{"compound": "SrZnSn2 (010) surface", "space_group": "No. 11", "system": "slab thickness = 11.3 Å", "method": "DFT-r2SCAN", "vacuum work function [eV]": 3.93}
{"compound": "Ir2Zn2B (100) surface", "space_group": "No. 127", "system": "slab thickness = 11.3 Å", "method": "MS-PBEl", "vacuum work function [eV]": 4.24}
{"compound": "NiSi2", "system": "(311) film, about 15 Å thick, with Ge for the outermost Si", "method": "DFT-PBEsol", "vacuum work function [eV]": 4.72}
{"compound": "Co3Ga (100) surface", "space_group": "No. 139", "system": "slab thickness = 7.2 Å", "method": "DFT-PBEsol", "vacuum work function [eV]": 4.80}
{"compound": "VNi2Ga", "space_group": "P4/mmm", "system": "(110) surface, 7.4 Å film", "method": "vdW-DF-cx", "vacuum work function [eV]": 4.66}
{"compound": "Sr6Rh2Ag", "space_group": "P-31m", "system": "(10-11) surface, 9.5 Å film", "method": "DFT-HSE06", "vacuum work function [eV]": 2.46}
{"compound": "In2Au2Sn (010) surface", "space_group": "No. 11", "system": "slab thickness = 7.1 Å", "method": "DFT-HSE06", "vacuum work function [eV]": 4.36}
{"compound": "Pt4Cu5 (100) surface", "space_group": "No. 139", "system": "slab thickness = 11.8 Å", "method": "DFT-r2SCAN", "vacuum work function [eV]": 4.77}
{"compound": "cementite-type Cr3C (001) surface", "system": "slab thickness = 8.9 Å", "method": "r2SCAN+rVV10", "vacuum work function [eV]": 4.66}
{"compound": "orthorhombic MnNiGe", "space_group": "Pnma", "system": "(010) surface, 3.6 Å film", "method": "DFT-r2SCAN", "vacuum work function [eV]": 4.51}
{"compound": "AuSb2S2", "system": "tellurium substituting for antimony (5-fold site) in a sheet, 1 in every 8 substituted", "method": "DFT-HSE06", "remark": "doubtful", "vacuum work function [eV]": 4.51}
{"compound": "PdBiSe", "space_group": "P213", "system": "(001) surface, 9.6 Å film", "method": "DFT-r2SCAN", "vacuum work function [eV]": 4.53}
{"compound": "NiAl2", "space_group": "C2/m", "system": "(100) surface, 12.8 Å film", "method": "DFT-r2SCAN", "vacuum work function [eV]": 4.49}
{"compound": "CaMg5La4 (101) surface", "space_group": "No. 123", "system": "slab thickness = 15.4 Å", "method": "DFT-PBEsol", "vacuum work function [eV]": 3.00}
{"compound": "TiAg2Al (110) surface", "space_group": "No. 123", "system": "slab thickness = 6.3 Å", "method": "DFT-PBEsol", "vacuum work function [eV]": 4.41}
{"compound": "Nb5Al (010) surface", "space_group": "No. 65", "system": "slab thickness = 13.6 Å", "method": "HSEsol", "vacuum work function [eV]": 4.96}
{"compound": "AuIn2SnBi", "space_group": "P3m1", "system": "(11-20) surface, 9.0 Å film", "method": "DFT (LDA)", "vacuum work function [eV]": 4.24}
{"compound": "GaGe2Bi", "space_group": "I-42d", "system": "(110) surface, 4.2 Å film", "method": "TM", "vacuum work function [eV]": 4.25}
{"compound": "NiCuTe", "system": "(001) film, about 12 Å thick (on the ordered crystal's own axes)", "method": "DFT-PBEsol", "vacuum work function [eV]": 4.28}
{"compound": "Mg2Ga2Al3 (100) surface", "space_group": "No. 12", "system": "slab thickness = 14.2 Å", "method": "DFT-PBEsol", "vacuum work function [eV]": 4.02}
{"compound": "CaNbB4 (11-20) surface", "space_group": "No. 191", "system": "slab thickness = 9.3 Å", "method": "DFT-PBEsol", "vacuum work function [eV]": 3.64}
{"compound": "TaW2S4Se2", "space_group": "No. 8", "system": "2D form, 1-layer-thick film", "method": "DFT-r2SCAN", "remark": "doubtful", "vacuum work function [eV]": 5.48}
{"compound": "Ba6O5F", "space_group": "C2/m", "system": "(010) surface, 11.6 Å film", "method": "DFT-PBEsol", "vacuum work function [eV]": 2.41}
{"compound": "RuIn3", "system": "slab cut parallel to the (100) plane, approx. thickness 7 Å, Pb instead of the outermost In", "method": "DFT (LDA)", "vacuum work function [eV]": 4.14}